Q: What does r²SCAN+rVV10 give for the reaction [C4H9O3P]H* + RuO4 → [C4H9O3P]ORuO2(OH)* at a full inhibitor layer of butylphosphonic acid (bound by BuPO3H2 + OH* → PC4H10O3* + H2O; 3.4 per nm²) on a-SiO$_2$ with a surface OH coverage of 4.1 per nm² (simulation cell cross-section 1.45 nm²) (remark: not checked against measurements; one patch of a glass that a learned potential made; the slab has a lower form)?
A: The transition-state energy (relative to the separated reactants) is 0.60 eV, the activation barrier (from the adsorbed state) is 1.32 eV and the reaction energy (from the separated reactants to the adsorbed products) is -1.29 eV.